Crystal; Space group; System; Method; Remark; Work function Φ [eV]
Sn2S3Te; -; Nb_Sn defect (next to 4 S and 2 Te) in a sheet, 1 in 12; HSE06; -; 5.61
Ga2NiBa(001); #63; 7.1 Å film; r2SCAN+rVV10; -; 3.39
ZnNi3Ta2(10-10); #194; 4.2 Å film; AM05; -; 3.83
ZrAgAl; P63/mmc; (11-20) surface, 9.1 Å film; PBEsol; -; 4.50
InZrTe(100); #139; 6.0 Å film; PBEsol; -; 4.19
Al6Ni2Co3Rh(001); #12; 12.2 Å film; HSE06; doubtful; 4.80
BiNiO4(110); #109; 7.1 Å film; PBEsol; doubtful; 6.44
ZrSeTe; -; nanosheet; rev-vdW-DF2; -; 5.05
In3Ir(100); #62; 7.5 Å film; HSE06; -; 4.04
TaIrSi; Pnma; (110) surface, 4.9 Å film; PBEsol; -; 4.63
PdPt(11-20); #187; 4.1 Å film; HLE17; -; 5.47
CaZnGa3; -; (100) film, about 8 Å thick, with Eu for the outermost Ca; HSE06; -; 3.90